Simulation summary

WAlO4 (space group Cmmm), (100) surface, 12.7 Å film
functional: DFT-r2SCAN
surface energy: 2.25 J/m²

(001) orthorhombic CaLa2Zn surface (space group Immm), 12.3 Å film
functional: vdW-DF-cx
remark: doubtful: it includes the strain energy of another functional's geometry
surface energy: 1.41 J/m²

(11-20) hexagonal Nb4AuSiC2 surface (space group P-6m2), 7.9 Å film
functional: DFT-r2SCAN
surface energy: 2.39 J/m²

(10-10) hexagonal Ca3Bi2Sb surface (space group P6_3/mcm), 7.2 Å film
functional: SCAN+rVV10
remark: doubtful: it includes the strain energy of another functional's geometry
surface energy: 0.73 J/m²

(010) monoclinic Cu2ZnSiS3Te surface (space group Cm), 11.3 Å film
functional: TM
remark: doubtful: it includes the strain energy of another functional's geometry
surface energy: 0.52 J/m²

(110) tetragonal Ta3Ag2 surface (space group I4/mmm), 4.7 Å film
functional: PET-MAD-S 1.6 (machine-learned potential)
surface energy: 1.92 J/m²

(11-20) rhombohedral Ti2CuAl4 surface (space group R3m), 5.6 Å film
functional: HSE12
remark: doubtful: it includes the strain energy of another functional's geometry
surface energy: 1.35 J/m²

(110) tetragonal Sc4ZrAg surface (space group P4/mmm), 9.0 Å film
functional: DFT-HSE06
remark: doubtful: it includes the strain energy of another functional's geometry
surface energy: 1.18 J/m²

(110) tetragonal ScHfAu4 surface (space group P4/mmm), 7.5 Å film
functional: DFT-HSE06
remark: doubtful: it includes the strain energy of another functional's geometry
surface energy: 1.34 J/m²

(001) tetragonal Sc2GaSn3 surface (space group I4_1/amd), 22.6 Å film
functional: DFT-HSE06
remark: doubtful: it includes the strain energy of another functional's geometry
surface energy: 0.94 J/m²

(001) monoclinic Ta6Nb5 surface (space group C2/m), 12.4 Å film
functional: DFT-PBEsol
surface energy: 2.87 J/m²

(010) wolframite-type MgMoO4 surface (space group P2/c), 17.1 Å film
functional: CHGNet 0.3.0 (machine-learned potential)
surface energy: 0.34 J/m²

(001) orthorhombic PbO2 surface (space group Pnma), 5.6 Å film
functional: DFT-HSE06
remark: doubtful: it includes the strain energy of another functional's geometry
surface energy: 1.21 J/m²

(001) tetragonal Ir2Ni surface (space group I4/mmm), 5.4 Å film
functional: PET-OMat-S (machine-learned potential)
surface energy: 2.88 J/m²

(010) monoclinic NbW3Mo6 surface (space group P2_1/m), 8.9 Å film
functional: DFT-PBEsol
surface energy: 3.20 J/m²

(10-10) trigonal Rh2NiIn3 surface (space group P-3m1), 11.6 Å film
functional: DFT-HSE06
remark: doubtful: it includes the strain energy of another functional's geometry
surface energy: 1.30 J/m²

(100) monoclinic Mg4NiO5 surface (space group C2/m), 17.1 Å film
functional: vdW-DF2
remark: doubtful: it includes the strain energy of another functional's geometry
surface energy: 3.12 J/m²

(101) tetragonal PtCuGa4 surface (space group P4/mmm), 6.7 Å film
functional: DFT-HSE06
remark: doubtful: it includes the strain energy of another functional's geometry
surface energy: 0.87 J/m²

(001) monoclinic ordered CoSn0.5Ge0.5 surface (space group P2_1/c), 5.4 Å film
functional: HISS
remark: doubtful: it includes the strain energy of another functional's geometry
surface energy: 0.15 J/m²

(001) monoclinic InGaTe3 surface (space group P2_1/c), 16.6 Å film
functional: MACE-MPA-0 (machine-learned potential)
surface energy: 0.22 J/m²

(110) tetragonal ordered MgSe0.5Te0.5 surface (space group I-42d), 4.4 Å film
functional: MACE-MPA-0 (machine-learned potential)
surface energy: 0.32 J/m²

(100) tetragonal Au2Sn surface (space group I4/mmm), 13.0 Å film
functional: PET-OMAD-S (machine-learned potential)
surface energy: 0.83 J/m²

Ca2Pt2Pd2P3 (space group I-4m2), (100) surface, 4.1 Å film
functional: PET-MAD-S 1.6 (machine-learned potential)
surface energy: 1.26 J/m²

(001) monoclinic Cu2HfS2Se surface (space group C2/m), 19.9 Å film
functional: r2SCAN+rVV10
remark: doubtful: it includes the strain energy of another functional's geometry
surface energy: 0.57 J/m²